Relaxed structures from a DFT study of interstitial H near the interface of Si3N4 on the polar faces of Al0.25Ga0.75N

They can include metastable forms and reference structures, such as a clean host or a free molecule. Learned potentials proposed many of the starting structures, and made any amorphous part.

A periodic cell (Al20Ga55H22N146Si50, net moment 1 μB), relaxed in r2SCAN:
293
Lattice="11.4786 0 0 -0.4415 11.4701 0 -0.3003 -0.2072 23.7841" pbc="T T T"
N 10.344 1.09 0.316
N 6.426 2.036 0.48
N 0.058 6.637 0.529
N 9.176 4.465 0.672
N 0.712 3.555 0.824
N 6.141 5.103 0.797
N 2.129 8.891 0.823
N 10.58 9.695 0.802
N 4.284 11.028 0.778
N 1.72 0.416 0.887
N 3.926 2.737 0.895
N 3.133 5.826 0.929
N 8.319 7.439 0.908
N 5.257 8.072 0.904
N 7.451 10.503 0.973
Ga 8.717 2.495 1.16
Al 0.401 1.728 1.267
Ga 2.587 4.084 1.294
Ga 10.163 7.871 1.309
Al 9.255 11.015 1.255
Ga 6.494 0.335 1.378
Ga 10.951 4.896 1.395
Al 4.784 6.312 1.442
Ga 1.796 7.036 1.357
Al 0.845 10.144 1.402
Ga 3.465 0.941 1.468
Ga 7.882 5.643 1.462
Ga 6.993 8.696 1.515
Ga 3.897 9.312 1.512
Ga 5.679 3.383 1.633
N 0.374 1.746 3.198
N 9.234 10.968 3.191
N 6.526 0.274 3.325
N 8.767 2.563 3.272
N 2.586 4.069 3.326
N 10.966 4.867 3.31
N 10.121 7.873 3.276
N 0.878 10.12 3.287
N 3.484 0.97 3.389
N 7.84 5.6 3.383
N 4.838 6.358 3.369
N 1.743 7.135 3.355
N 6.952 8.66 3.429
N 3.901 9.342 3.427
N 5.695 3.372 3.493
Ga 1.681 0.471 3.943
Ga 10.097 1.275 3.899
Ga 0.821 3.534 3.909
Al 3.046 5.835 3.887
Ga 10.547 9.683 3.903
Ga 7.461 10.481 3.935
Ga 7.029 2.034 3.994
Ga 3.877 2.788 3.993
Ga 9.207 4.323 3.959
Al 6.114 5.132 4.026
Ga -0.025 6.628 3.981
Ga 8.347 7.396 3.97
Al 5.227 8.106 4.01
Al 2.141 8.874 3.988
Ga 4.356 11.166 4.028
N 3.002 5.856 5.825
N 1.697 0.477 5.891
N 10.106 1.249 5.863
N 6.991 1.972 5.935
N 3.895 2.769 5.927
N 0.781 3.555 5.881
N 9.256 4.328 5.91
N 6.116 5.08 5.892
N -0.025 6.578 5.931
N 8.343 7.393 5.905
N 5.197 8.151 5.886
N 2.164 8.872 5.885
N 10.543 9.675 5.855
N 7.423 10.485 5.893
N 4.377 11.15 5.973
Al 6.552 0.226 6.542
Ga 0.385 1.761 6.547
Ga 8.776 2.521 6.51
Ga 5.669 3.285 6.538
Ga 2.565 4.069 6.514
Al 10.993 4.817 6.506
Ga 7.888 5.59 6.509
Ga 4.768 6.345 6.522
Al 1.727 7.108 6.478
Ga 10.122 7.897 6.521
Ga 6.983 8.671 6.496
Al 3.896 9.384 6.515
Ga 0.831 10.159 6.547
Ga 9.216 10.94 6.522
Ga 3.46 0.982 6.563
N 6.537 0.22 8.436
N 8.763 2.51 8.449
N 11.001 4.797 8.403
N 7.833 5.568 8.437
N 1.731 7.104 8.367
N 6.947 8.638 8.438
N 3.923 9.34 8.402
N 3.425 1.01 8.519
N 0.42 1.709 8.515
N 5.631 3.295 8.49
N 2.612 4.015 8.473
N 4.825 6.327 8.475
N 10.111 7.923 8.461
N 0.848 10.2 8.513
N 9.214 10.923 8.475
Ga 9.207 4.321 9.021
Al 6.109 5.043 9.047
Ga -0.035 6.61 9.015
Ga 8.319 7.374 9.011
Al 5.223 8.101 9.025
Ga 10.091 1.241 9.103
Ga 6.982 2.006 9.087
Al 3.9 2.766 9.101
Ga 0.845 3.524 9.128
Ga 3.02 5.822 9.087
Ga 2.156 8.863 9.105
Ga 7.432 10.416 9.083
Ga 4.31 11.14 9.067
Al 1.72 0.461 9.162
Ga 10.56 9.702 9.185
N 9.195 4.311 10.94
N 6.128 5 10.937
N -0.019 6.641 10.936
N 8.344 7.384 10.917
N 5.209 8.087 10.91
N 10.068 1.292 11.044
N 3.902 2.764 10.996
N 2.963 5.839 11.031
N 7.43 10.41 11.04
N 4.26 11.048 11.002
N 1.687 0.453 11.082
N 7.037 1.978 11.055
N 0.818 3.492 11.124
N 2.179 8.803 11.067
N 10.558 9.755 11.201
Ga 10.966 4.864 11.517
Ga 6.463 0.166 11.589
Al 0.351 1.702 11.646
Al 8.784 2.576 11.565
Ga 5.669 3.228 11.63
Ga 7.862 5.619 11.572
Ga 4.782 6.268 11.552
Ga 10.099 7.9 11.597
Ga 6.981 8.595 11.56
Al 3.926 9.265 11.605
Ga 3.473 0.968 11.708
Al 1.667 7.068 11.666
Ga 2.604 4.054 11.782
Ga 9.128 11.023 11.757
Ga 0.946 10.114 11.861
H 0.227 1.489 13.22
H 3.706 1.117 13.284
N 6.085 -0.006 13.418
N 8.928 2.932 13.369
N 10.787 5.186 13.439
N 5.001 6.091 13.448
N 6.971 8.267 13.442
N 8.069 5.757 13.485
N 1.387 7.139 13.534
N 9.987 7.804 13.486
N 4.054 8.676 13.546
N 5.574 3.126 13.723
N 2.954 4.255 13.653
N 9.011 -0.021 13.789
N 1.586 9.82 13.794
H 6.547 3.374 13.941
H -0.022 4.519 13.859
Si 9.14 4.55 13.922
H 4.256 9.608 13.947
Si 8.388 7.4 13.996
Si 5.48 7.601 14.034
Si -0.219 6.824 14.104
Si 4.554 4.638 14.213
H 0.444 2.633 14.27
Si 2.379 8.325 14.306
H 9.317 10.958 14.338
Si 5.597 1.326 14.451
Si 8.828 1.706 14.547
Si 6.948 11.163 14.482
N 0.548 3.372 14.978
N 7.255 1.366 15.143
Si 2.17 3.873 15.113
Si 0.903 10.588 15.088
N 1.526 0.789 15.37
N 10.672 10.621 15.481
N 9.196 4.297 15.588
N 10.095 1.815 15.729
N 3.362 2.714 15.71
N 5.67 7.63 15.743
N 8.45 7.83 15.701
N 4.646 0.444 15.766
N 6.577 10.154 15.785
N 4.703 4.809 15.947
N -0.388 6.762 15.851
Si 10.614 3.433 16.004
N 2.794 8.02 15.994
Si -0.11 0.78 16.099
Si 3.013 1.157 16.156
H 9.04 5.088 16.2
N 1.947 5.228 16.234
Si 7.018 8.558 16.284
Si 9.798 7.551 16.727
Si 4.355 7.9 16.743
N 1.275 10 16.729
Si 4.528 3.32 16.847
Si 5.245 10.838 16.773
H 6.411 2.04 16.952
Si 0.497 5.723 16.99
Si 3.431 5.362 17.055
Si -0.383 10.169 17.108
N 11.072 4.183 17.445
Si 2.49 9.138 17.443
N 4.224 9.548 17.379
N 5.68 2.345 17.6
H 6.796 6.028 17.687
N -0.172 0.284 17.808
N 2.6 1.325 17.812
N 10.298 8.88 17.752
N 9.393 6.402 17.92
N 4.038 6.674 17.947
N 6.8 0.086 18.034
N 7.04 8.72 17.994
N 3.479 3.975 18.061
H 2.039 0.588 18.214
H 8.704 2.154 18.32
N 0.603 6.711 18.428
Si 7.921 5.979 18.634
Si 7.325 10.314 18.709
N 9.575 2.181 18.843
Si 2.678 2.702 18.831
Si 10.038 3.853 18.868
Si 5.88 1.249 19.031
Si 10.272 0.653 19.17
N 8.342 4.414 19.174
Si 10.565 6.467 19.206
N 2.098 8.818 19.181
N 8.933 10.615 19.265
Si 10.092 9.264 19.448
Si 6.476 8.085 19.565
Si 4.252 6.237 19.672
Si 1.6 7.23 19.785
N 4.939 -0.082 19.853
N 1.312 2.978 19.866
N 10.918 4.927 19.91
N 3.834 2.293 20.018
N 5.408 4.88 20.037
N 2.552 5.82 20.132
N 7.498 6.844 20.093
N 9.904 7.739 20.138
N 4.871 7.881 20.121
N 6.43 2.447 20.247
N 6.608 9.718 20.16
Si 7.121 4.033 20.288
N 2.122 0.292 20.41
N -0.053 9.865 20.408
Si 1.694 10.039 20.422
Si 1.108 4.594 20.48
Si 4.757 9.691 20.645
Si 3.74 0.75 20.715
Si 4.927 3.345 20.651
N 10.856 0.884 20.822
Si 0.994 1.526 20.911
H -0.432 10.702 20.873
Si 8.713 7.355 21.304
N 0.708 7.331 21.402
H 0.143 8.181 21.358
N 3.105 9.816 21.545
Si 7.25 10.048 21.755
H 7.522 0.863 21.936
N 8.332 0.238 21.968
N 7.384 4.385 22.009
N 0.748 4.751 22.184
N 9.573 6.034 22.207
N 8.229 8.729 22.16
Si 9.807 1.216 22.289
N 9.979 3.021 22.343
N 4.773 3.577 22.343
N 5.521 10.027 22.268
N 4.162 0.854 22.373
H 5.47 6.178 22.407
N 1.171 1.953 22.493
Si -0.143 6.201 22.491
Si 8.963 4.417 22.671
Si 5.872 4.817 22.806
Si 4.048 10.701 22.808
Si 0.241 3.256 22.861
Si 4.646 2.169 23.291
H 1.923 8.652 23.587
H 10.221 9.463 23.561
H 1.448 0.412 23.654
H 7.968 7.386 23.676
H 4.975 7.936 23.667
H 6.955 10.221 23.769

A periodic cell (Al20Ga55H22N146Si50, charge -1), relaxed in r2SCAN:
293
Lattice="11.4786 0 0 -0.4415 11.4701 0 -0.3003 -0.2072 23.7841" pbc="T T T"
H 7.329 10.456 0.084
N 0.006 6.625 0.541
N 9.137 4.399 0.716
N 10.01 1.26 0.839
N 3.778 2.716 0.822
N 0.721 3.493 0.836
N 6.044 5.03 0.77
N 4.251 11.086 0.784
N 6.919 2.004 0.858
N 8.259 7.382 0.927
N 5.19 8.05 0.917
N 2.062 8.917 0.859
N 10.484 9.719 0.888
N 1.558 0.445 1.029
N 3.056 5.81 0.965
N 7.413 10.442 1.088
Ga 10.098 7.865 1.329
Ga 3.303 0.903 1.444
Ga 8.636 2.532 1.397
Ga 5.614 3.206 1.419
Ga 2.526 4.093 1.447
Ga 10.926 4.859 1.395
Ga 7.798 5.584 1.44
Al 4.722 6.275 1.448
Ga 1.744 7.057 1.376
Al 0.775 10.204 1.447
Ga 6.47 0.294 1.46
Al 0.325 1.698 1.463
Ga 6.935 8.641 1.543
Ga 3.848 9.34 1.502
Al 9.172 10.977 1.486
N 10.928 4.845 3.32
N 10.067 7.844 3.303
N 6.479 0.214 3.414
N 3.451 0.962 3.399
N 0.311 1.77 3.358
N 8.718 2.54 3.373
N 5.605 3.336 3.383
N 2.533 4.061 3.407
N 7.785 5.557 3.374
N 4.787 6.336 3.376
N 1.698 7.118 3.381
N 3.855 9.326 3.432
N 0.818 10.078 3.359
N 9.179 10.929 3.362
N 6.904 8.618 3.461
Ga 1.647 0.45 3.942
Al 3.006 5.832 3.92
Ga 10.045 1.258 4.006
Ga 6.929 2.025 3.98
Ga 3.853 2.762 4.004
Ga 0.77 3.536 3.998
Ga 9.163 4.314 3.987
Al 6.049 5.067 3.983
Ga -0.069 6.61 3.995
Ga 8.293 7.351 3.978
Al 5.177 8.083 4.019
Al 2.1 8.858 4.01
Ga 10.514 9.637 3.977
Ga 7.394 10.432 4.016
Ga 4.296 11.149 4.053
N 1.666 0.461 5.918
N 10.066 1.234 5.949
N 6.947 1.962 5.944
N 3.862 2.754 5.947
N 0.749 3.553 5.949
N 9.227 4.316 5.934
N 6.079 5.049 5.87
N 2.972 5.845 5.853
N 8.309 7.367 5.92
N 5.163 8.133 5.901
N 2.138 8.853 5.912
N 10.513 9.649 5.921
N -0.057 6.56 5.951
N 7.385 10.457 5.961
N 4.335 11.132 6.005
Ga 8.727 2.511 6.535
Ga 2.544 4.058 6.54
Al 10.959 4.81 6.544
Ga 7.844 5.568 6.511
Ga 4.746 6.324 6.524
Al 1.697 7.095 6.497
Ga 10.088 7.87 6.549
Ga 6.948 8.641 6.52
Al 3.867 9.367 6.535
Al 6.511 0.215 6.558
Ga 3.424 0.967 6.582
Ga 0.362 1.743 6.581
Ga 5.634 3.269 6.552
Ga 0.81 10.146 6.571
Ga 9.182 10.915 6.565
N 10.98 4.793 8.434
N 7.809 5.558 8.443
N 1.713 7.093 8.384
N 3.91 9.328 8.422
N 6.516 0.215 8.455
N 3.407 1.002 8.543
N 0.406 1.702 8.549
N 8.739 2.508 8.474
N 5.611 3.289 8.506
N 2.598 4.008 8.497
N 4.813 6.317 8.482
N 10.093 7.908 8.487
N 6.932 8.623 8.46
N 0.835 10.19 8.54
N 9.197 10.913 8.513
Ga 9.185 4.319 9.037
Ga -0.049 6.603 9.038
Ga 8.302 7.359 9.029
Al 5.211 8.091 9.038
Ga 10.073 1.237 9.118
Ga 6.962 2 9.1
Al 3.883 2.757 9.117
Ga 0.83 3.519 9.148
Al 6.094 5.035 9.061
Ga 3.01 5.816 9.098
Ga 2.145 8.852 9.119
Ga 7.413 10.407 9.094
Ga 4.292 11.132 9.082
Al 1.705 0.453 9.186
Ga 10.547 9.691 9.204
N 6.129 5 10.949
N 8.345 7.378 10.932
N 5.215 8.089 10.918
N 3.899 2.762 11.011
N 9.192 4.321 10.953
N 2.968 5.841 11.04
N -0.014 6.641 10.956
N 7.428 10.41 11.047
N 4.257 11.046 11.018
N 1.682 0.451 11.106
N 10.063 1.297 11.056
N 7.033 1.979 11.062
N 0.819 3.496 11.143
N 2.186 8.795 11.075
N 10.559 9.752 11.216
Ga 10.965 4.866 11.534
Ga 6.463 0.165 11.593
Al 8.779 2.585 11.566
Ga 5.667 3.227 11.634
Ga 7.859 5.621 11.599
Ga 4.786 6.277 11.558
Ga 10.101 7.898 11.611
Ga 6.988 8.597 11.569
Al 3.931 9.264 11.618
Ga 3.471 0.966 11.728
Al 0.346 1.707 11.659
Al 1.674 7.066 11.68
Ga 2.609 4.059 11.792
Ga 9.129 11.024 11.763
Ga 0.955 10.106 11.868
H 0.21 1.528 13.232
H 3.712 1.122 13.293
N 6.113 0.01 13.423
N 8.924 2.959 13.362
N 5.041 6.118 13.443
N 10.804 5.194 13.456
N 8.088 5.773 13.511
N 1.415 7.132 13.549
N 10.013 7.809 13.498
N 7.009 8.29 13.451
N 4.095 8.679 13.552
N 5.608 3.143 13.715
N 2.988 4.293 13.652
N 9.039 -0.013 13.772
N 1.656 9.805 13.766
H 6.586 3.392 13.911
H 0 4.531 13.872
Si 9.158 4.562 13.941
Si 8.417 7.418 14.018
Si 5.524 7.621 14.047
H 4.279 9.614 13.952
Si -0.194 6.835 14.123
Si 4.595 4.664 14.198
H 0.503 2.68 14.273
Si 2.425 8.314 14.312
H 9.356 10.966 14.313
Si 5.65 1.348 14.455
Si 8.864 1.721 14.525
Si 6.984 11.175 14.478
N 0.607 3.4 14.998
N 7.301 1.382 15.133
Si 2.222 3.919 15.124
Si 0.977 10.582 15.051
N 1.604 0.791 15.277
N 10.742 10.612 15.388
N 9.23 4.301 15.606
N 10.161 1.837 15.652
N 3.43 2.758 15.689
N 8.487 7.853 15.719
N 4.702 0.481 15.761
N 5.721 7.663 15.753
N 6.627 10.182 15.789
N 4.768 4.857 15.918
N -0.354 6.792 15.867
Si -0.046 0.784 15.974
Si 10.661 3.448 16.015
N 2.844 8.028 15.998
Si 3.065 1.192 16.098
H 9.083 5.1 16.21
N 2.003 5.264 16.257
Si 7.064 8.594 16.31
Si 4.405 7.944 16.749
N 1.315 10.009 16.697
Si 4.62 3.363 16.808
Si 9.834 7.591 16.757
Si 5.307 10.877 16.783
H 6.513 2.079 16.934
Si 3.509 5.411 17.042
Si 0.542 5.767 17.007
Si -0.356 10.186 17.05
N -0.355 4.233 17.439
Si 2.532 9.172 17.446
N 4.265 9.593 17.355
N 5.774 2.395 17.566
N -0.124 0.325 17.653
N 2.603 1.381 17.73
H 6.846 6.037 17.68
N 10.316 8.933 17.758
N 9.427 6.434 17.945
N 6.854 0.129 18.036
N 3.595 4.024 18.033
N 4.116 6.71 17.951
N 7.086 8.778 18.018
H 2.061 0.646 18.157
N 0.627 6.768 18.443
H 8.651 2.225 18.52
N 9.64 2.254 18.734
Si 2.785 2.744 18.744
Si 7.952 6.001 18.65
Si 7.402 10.381 18.748
Si 10.079 3.918 18.848
Si 10.385 0.741 19.014
Si 5.905 1.298 19.022
N 8.386 4.45 19.221
Si 10.59 6.533 19.243
N 2.187 8.855 19.171
N 9.016 10.726 19.252
Si 10.19 9.35 19.511
Si 6.534 8.141 19.583
Si 4.303 6.289 19.679
N 5.053 -0.114 19.84
N 1.475 3.108 19.795
Si 1.627 7.305 19.79
N 3.988 2.226 19.855
N 10.97 4.97 19.909
N 5.453 4.9 20.036
N 2.595 5.895 20.132
N 7.503 6.852 20.101
N 4.926 7.928 20.136
N 9.889 7.796 20.17
N 6.711 9.751 20.209
N 2.242 0.34 20.291
N 6.476 2.475 20.252
Si 7.143 4.061 20.311
N 0.012 9.877 20.414
Si 1.675 10.088 20.407
N 11.165 0.984 20.516
Si 1.18 4.684 20.463
Si 3.845 0.7 20.642
Si 4.947 3.352 20.609
Si 1.222 1.64 20.749
Si 4.782 9.708 20.679
H -0.109 -0.021 20.772
Si 8.704 7.345 21.326
N 0.698 7.338 21.416
H 0.178 8.224 21.368
N 3.123 9.874 21.533
Si 7.252 10.023 21.845
N 7.335 4.313 22.063
N 8.354 0.191 22.194
H 7.54 0.813 22.153
N 4.481 3.63 22.246
N 0.752 4.769 22.18
N 9.548 5.96 22.204
N 8.176 8.66 22.247
N 4.101 0.938 22.327
N 1.659 2.246 22.337
N 5.512 10.086 22.296
H 5.443 6.132 22.395
N 10.082 2.885 22.471
Si -0.172 6.201 22.487
H 10.942 0.268 22.692
Si 8.947 4.332 22.717
Si 9.744 1.098 22.806
Si 5.738 4.741 22.793
Si 4.028 10.802 22.81
Si 3.394 2.388 22.879
Si 0.344 3.263 22.875
H 1.83 8.702 23.62
H 10.12 9.536 23.647
H 7.91 7.369 23.698
H 4.925 7.915 23.681

A periodic cell (Al20Ga55H22N146Si50, charge -1), relaxed in r2SCAN:
293
Lattice="11.4786 0 0 -0.4415 11.4701 0 -0.3003 -0.2072 23.7841" pbc="T T T"
H 7.291 10.353 0.05
N 0.028 6.612 0.546
N 9.161 4.399 0.692
N 6.939 1.986 0.828
N 3.791 2.711 0.827
N 0.733 3.498 0.841
N 6.064 5.017 0.783
N 4.273 11.079 0.777
N 8.273 7.352 0.939
N 5.201 8.038 0.927
N 2.075 8.905 0.865
N 10.48 9.689 0.891
N 1.576 0.432 1.019
N 10.052 1.227 1.036
N 3.072 5.799 0.964
N 7.436 10.411 1.047
Ga 10.132 7.926 1.343
Ga 8.699 2.444 1.366
Ga 5.642 3.178 1.428
Ga 10.933 4.851 1.412
Ga 1.761 7.052 1.392
Al 0.706 10.182 1.401
Ga 6.519 0.277 1.46
Ga 3.3 0.888 1.456
Al 0.301 1.659 1.466
Ga 2.537 4.087 1.468
Ga 7.826 5.55 1.472
Al 4.733 6.262 1.468
Ga 3.849 9.334 1.505
Al 9.249 10.949 1.455
Ga 6.954 8.625 1.558
N 10.939 4.826 3.331
N 10.071 7.803 3.332
N 6.495 0.199 3.41
N 3.471 0.951 3.405
N 0.356 1.761 3.385
N 8.706 2.545 3.388
N 5.614 3.321 3.386
N 2.547 4.055 3.42
N 7.792 5.541 3.393
N 4.796 6.321 3.389
N 1.709 7.104 3.392
N 3.869 9.315 3.434
N 0.838 10.071 3.362
N 9.164 10.889 3.385
N 6.912 8.597 3.469
Ga 1.66 0.429 3.94
Ga 10.051 1.236 3.931
Al 3.015 5.822 3.933
Ga 10.521 9.623 3.939
Ga 6.946 2.012 3.985
Ga 3.863 2.748 4.007
Ga 0.783 3.516 4.007
Ga 9.172 4.292 3.998
Al 6.058 5.05 3.991
Ga -0.063 6.592 4.004
Ga 8.306 7.335 3.992
Al 5.186 8.071 4.023
Al 2.104 8.855 4.006
Ga 7.412 10.416 4.022
Ga 4.313 11.138 4.05
N 1.68 0.45 5.928
N 10.074 1.226 5.926
N 6.085 5.037 5.88
N 2.981 5.836 5.865
N 8.311 7.356 5.936
N 5.169 8.122 5.908
N 2.149 8.842 5.917
N 10.524 9.636 5.917
N 6.949 1.95 5.956
N 3.869 2.746 5.954
N 0.758 3.548 5.964
N 9.236 4.31 5.95
N -0.046 6.548 5.965
N 7.384 10.444 5.975
N 4.343 11.122 6.009
Ga 8.742 2.493 6.519
Ga 2.55 4.048 6.541
Al 10.967 4.802 6.549
Ga 7.852 5.557 6.515
Ga 4.753 6.315 6.525
Al 1.703 7.088 6.497
Ga 10.096 7.866 6.54
Ga 6.953 8.633 6.522
Al 3.872 9.359 6.533
Ga 9.194 10.91 6.537
Al 6.517 0.205 6.559
Ga 3.43 0.957 6.579
Ga 0.362 1.729 6.56
Ga 5.641 3.256 6.553
Ga 0.813 10.136 6.558
N 10.983 4.788 8.446
N 1.717 7.089 8.391
N 3.913 9.324 8.427
N 6.518 0.209 8.463
N 3.413 0.998 8.548
N 0.41 1.696 8.548
N 8.743 2.501 8.472
N 5.615 3.284 8.514
N 2.603 4.003 8.505
N 7.811 5.552 8.453
N 4.816 6.313 8.489
N 10.095 7.902 8.49
N 6.934 8.616 8.469
N 0.84 10.186 8.543
N 9.202 10.909 8.505
Ga 9.187 4.31 9.03
Ga -0.047 6.6 9.032
Ga 8.306 7.355 9.022
Al 5.213 8.087 9.035
Ga 10.078 1.231 9.105
Ga 6.968 1.995 9.093
Al 3.887 2.752 9.114
Ga 0.833 3.51 9.138
Al 6.096 5.031 9.057
Ga 3.012 5.811 9.093
Ga 2.146 8.85 9.111
Ga 7.42 10.403 9.081
Ga 4.294 11.129 9.076
Al 1.708 0.451 9.177
Ga 10.549 9.688 9.184
N 8.344 7.379 10.934
N 5.213 8.088 10.922
N 3.899 2.761 11.014
N 9.191 4.318 10.955
N 6.127 5 10.951
N 2.967 5.84 11.042
N -0.015 6.642 10.958
N 7.43 10.408 11.046
N 4.257 11.045 11.02
N 1.688 0.455 11.113
N 10.066 1.296 11.055
N 7.034 1.977 11.066
N 0.818 3.495 11.145
N 2.184 8.796 11.078
N 10.56 9.753 11.212
Ga 10.965 4.865 11.52
Ga 4.784 6.276 11.55
Ga 6.466 0.162 11.582
Al 8.781 2.581 11.562
Ga 5.67 3.228 11.623
Ga 7.859 5.62 11.584
Ga 10.101 7.901 11.599
Ga 6.987 8.598 11.56
Al 3.928 9.264 11.607
Ga 3.479 0.967 11.72
Al 0.346 1.709 11.654
Al 1.673 7.066 11.672
Ga 9.132 11.024 11.742
Ga 2.606 4.059 11.78
Ga 0.949 10.109 11.848
H 0.207 1.534 13.234
H 3.774 1.142 13.299
N 6.106 0 13.417
N 8.927 2.957 13.365
N 5.03 6.12 13.442
N 10.797 5.199 13.451
N 8.081 5.777 13.504
N 1.409 7.139 13.549
N 10.006 7.816 13.495
N 6.999 8.295 13.452
N 2.978 4.291 13.649
N 4.083 8.684 13.554
N 5.598 3.148 13.716
N 9.028 -0.003 13.78
N 1.638 9.816 13.773
H 6.575 3.393 13.918
H -0.005 4.537 13.86
Si 9.15 4.566 13.928
H 4.274 9.623 13.944
Si 8.409 7.42 14.002
Si 5.512 7.624 14.037
Si -0.201 6.838 14.108
Si 4.585 4.666 14.192
H 0.482 2.683 14.265
Si 2.412 8.326 14.303
H 9.342 10.974 14.315
Si 5.618 1.345 14.426
Si 8.848 1.722 14.527
Si 6.971 11.183 14.473
N 0.592 3.397 14.999
Si 0.964 10.603 15.05
N 7.278 1.387 15.127
Si 2.211 3.917 15.114
N 1.59 0.809 15.293
N 10.729 10.642 15.415
N 9.213 4.312 15.598
N 10.135 1.844 15.682
N 3.417 2.762 15.693
N 8.48 7.86 15.712
N 4.684 0.476 15.758
N 5.707 7.665 15.75
N 6.612 10.188 15.789
N 4.755 4.864 15.918
N -0.362 6.794 15.861
Si -0.052 0.813 15.997
Si 10.643 3.461 16.004
N 2.828 8.041 16.001
Si 3.058 1.197 16.105
H 9.068 5.116 16.194
N 1.991 5.263 16.248
Si 7.052 8.597 16.289
Si 9.828 7.589 16.736
Si 4.392 7.946 16.744
N 1.313 10.034 16.703
Si 4.602 3.372 16.806
Si 5.286 10.881 16.772
H 6.475 2.068 16.905
Si 3.494 5.416 17.036
Si 0.535 5.763 16.993
Si -0.349 10.212 17.053
N -0.381 4.239 17.436
Si 2.521 9.176 17.434
N 4.255 9.592 17.369
N 5.757 2.397 17.555
N -0.118 0.342 17.701
N 2.604 1.384 17.741
H 6.815 6.094 17.732
N 10.332 8.939 17.742
N 9.415 6.457 17.947
N 6.846 0.138 18.025
N 3.577 4.033 18.032
N 4.094 6.72 17.95
N 7.091 8.782 18.004
H 2.052 0.652 18.16
H 8.71 2.23 18.199
N 0.635 6.76 18.432
N 9.577 2.249 18.728
Si 2.759 2.757 18.746
Si 7.946 6.028 18.669
Si 7.39 10.389 18.712
Si 10.057 3.917 18.85
Si 10.358 0.763 19.036
Si 5.903 1.315 19.008
N 8.372 4.475 19.22
Si 10.604 6.518 19.219
N 2.123 8.866 19.175
N 9.008 10.721 19.249
Si 10.141 9.343 19.441
Si 6.52 8.16 19.566
Si 4.298 6.292 19.676
N 5.016 -0.084 19.81
N 1.434 3.1 19.782
Si 1.625 7.289 19.795
N 3.945 2.261 19.875
N 10.955 4.968 19.906
N 5.45 4.92 20.025
N 2.594 5.893 20.131
N 7.519 6.91 20.13
N 9.935 7.81 20.143
N 4.919 7.951 20.123
N 6.449 2.49 20.237
N 6.708 9.768 20.181
N 2.187 0.344 20.307
Si 7.136 4.059 20.312
N -0.016 9.942 20.409
Si 1.732 10.092 20.412
Si 1.164 4.675 20.471
Si 3.813 0.734 20.636
N 11.026 1.102 20.599
Si 4.929 3.375 20.612
Si 4.785 9.75 20.659
Si 1.165 1.649 20.778
H -0.364 10.801 20.847
Si 8.762 7.337 21.286
N 0.715 7.368 21.411
H 0.18 8.236 21.399
N 3.149 9.892 21.522
Si 7.248 10.218 21.759
N 8.453 0.319 21.971
N 7.349 4.327 22.049
Si 10.015 1.188 22.095
N 8.284 8.825 22.147
N 0.774 4.808 22.18
N 9.559 6.024 22.199
N 4.08 0.955 22.312
H 7.706 0.95 22.28
N 1.656 2.277 22.33
N 4.487 3.644 22.25
N 5.546 10.188 22.251
N 10.123 2.976 22.375
H 5.468 6.127 22.405
Si -0.14 6.232 22.532
Si 8.958 4.349 22.718
Si 5.752 4.737 22.821
Si 4.043 10.846 22.824
H 10.989 0.433 22.882
Si 3.394 2.406 22.895
Si 0.366 3.309 22.903
H 8.966 9.047 22.892
H 1.836 8.678 23.627
H 7.901 7.191 23.71
H 4.924 7.877 23.691
